Computed values

Calculations on a native C interstitial (C_i) in T2-Al2C2Mg in P-3m1 with r²SCAN with HSE06 band edges yield a trap level Et − Ev (-1/-2) of 1.91 eV and a trap depth Ec − Et (-1/-2) of 0.58 eV.
Calculations on a F interstitial (F_i) in low quartz (silicon dioxide) with PBE0 (remark: F_i(+1) can rearrange into a lower defect; F_i can rearrange into a lower defect) yield a trap level Et − Ev (+1/0) of 1.27 eV.
Calculations on the B vacancy (V_B) in huntite-type yttrium aluminum borate (site 9e at 0.56 0 0.5) with r²SCAN with HSE06 band edges (remark: further charges may be stable) yield a trap level Et − Ev (-2/-3) of 3.75 eV and a trap depth Ec − Et (-2/-3) of 3.62 eV.
Calculations on a N-on-O substitution (N_O) in monoclinic Bi2MgO4 in C2/m (site 4i at 0.17 0 0.81) with r²SCAN with HSE06 band edges yield a trap level Et − Ev (+3/+2) of 0.99 eV and a trap depth Ec − Et (+3/+2) of 2.24 eV.